Computed values

- a (110) superlattice of rutile TiO2 and SiO2, 2 and 2 cation planes in turn, stress-free, space group Pma2, the ideal rutile cell's axes a ≤ b, single domain at 0 K and fixed strain: DFT-LDA (remark: the same calculation in r2SCAN+rVV10 missed its lab check; functionals disagree on whether it's polar; the cell is polar, so this may be a frozen ferroelectric's response; its symmetry isn't settled; undoped rutile TiO2 comes out much too soft) mean zero-frequency dielectric permittivity ε(0) 386, out-of-plane static relative permittivity 23.1, εs along a 29.8, static κ along the b axis 29.8, static dielectric constant along c 1100
- α-cristobalite SiO2(101) terminated by 4.9 non-geminal single silanol groups per nm², reaction O-Hf(MeCp)2(OMe)* + H2O → O-Hf(MeCp)2(OH)* + MeOH (co-reactant's ligand exchange; following O-H* + Hf(MeCp)2Me(OMe) → O-Hf(MeCp)2(OMe)* + CH4; the grafted Hf is bonded to one O of the surface), 1.63 nm² cell: ωB97M-V//r2SCAN+rVV10 (remark: not checked against measurements) adsorption energy before reaction (negative if bound) -0.68 eV, net reaction energy including product desorption, from separated reactants to separated products 0.11 eV, E(separated products, best site found) − E(separated reactants) -0.03 eV, pre-desorption reaction energy, from separated reactants to adsorbed products -0.09 eV, energy cost of desorbing the gaseous product from the surface 0.19 eV
- interstitial H near the interface of amorphous SiO2 on amorphous InGaZnO4, 3.5 Å into the amorphous InGaZnO4 from interface 1, bonded to 1 O at charge +1, bonded to 1 Ga at charge -1, Fermi level at the VBM of amorphous InGaZnO4, against H2 molecules: HSE06 hybrid DFT (remark: one site in one model; not checked against measurements) formation energy, charge state +1 -3.35 eV
- Ta2Si (I4/mcm, No. 140), Ta vacancy (V_Ta): r2SCAN meta-GGA (remark: not checked against measurements) saddle-point volume minus initial-state volume for a jump along c 3.3 Å^3, harmonic TST attempt frequency (Vineyard) for hops along c 5.4 THz, magnitude of the imaginary frequency at the saddle point along c 2.4 THz
- the gas-phase dissociation CHF2OCH3 → CH3OCHF + F, parent molecule: difluoromethyl methyl ether: PBE0-D3(BJ)//ωB97X-D3(BJ) (remark: not checked against measurements) bond dissociation energy at 0 K 5.16 eV
- LuPdGa (Pnma, No. 62), r2SCAN structure, axes b < a < c: r2SCAN + spin-orbit coupling average Fermi velocity 5.41 ×10⁵ m/s
- wurtzite AlN co-doped with Zn (8.33% of cation sites) and Zr (8.33% of cation sites), (0001) film at +1% biaxial strain, one quasi-random Al40Zn4Zr4N48 cell, single domain: DFT-LDA (remark: the same calculation in r2SCAN+rVV10 missed its lab check) out-of-plane d33,f of a substrate-clamped film 7.76 pm/V
- amorphous indium-gallium oxide (2:1 In:Ga), In atom (bonded to 6 O at 2.10 to 2.39 Å), defect-free, quenched sample 1: r2SCAN meta-GGA (remark: such values missed their lab check, which had only other elements; a learned potential made the glass) ¹¹⁵In quadrupole coupling C_Q (eQV_zz/h) -144 MHz, quadrupolar asymmetry 0.48
- Al,Si-codoped polar orthorhombic (Pca2_1) HfO2 with Al on 12.5% and Si on 6.25% of the cation sites and compensating vacancies on 3.12% of the O sites, stress-free, one quasi-random Hf26Al4Si2O62 cell: r2SCAN+rVV10 unit-cell volume per cation site 32.57 Å^3, average anion off-centering along the polar direction, relative to the fluorite sites 0.175 Å
- Cl⁻ production by DEA to gas-phase AlCl2(NC4H8) with AlCl(NC4H8) as the neutral fragment, ligand: pyrrolidino: ωB97M-V//ωB97X-D3(BJ) (remark: not checked against measurements) thermodynamic threshold (T = 0 K) 1.62 eV
- c-In2O3, Mg dopant on an In site (Mg_In), charge +1, spin 1, on the In site with 6 O at a mean 2.19 Å, about C1 symmetry, nucleus: Mg with 6 O at 2.06 to 2.20 Å, part of the defect, 2.2 Å from the atom with the most spin: r2SCAN on HSE06 geometries (remark: a lower, rearranged state exists; the isotropic part lacks core polarization) ²⁵Mg isotropic hyperfine coupling constant 2.79 MHz, axial component b of the ²⁵Mg hyperfine tensor (A∥ = A_iso + 2b) 0.06 MHz
- Ag on the Si site at the (112)[1-10] symmetric tilt grain boundary in C11b MoSi2, one solute atom per 0.82 nm²: DFT (PBEsol) (remark: not checked against measurements; the solute relaxes over 1 Å off that site) energy of the solute at its most stable segregation site minus that on a substitutional site in bulk MoSi2 -0.89 eV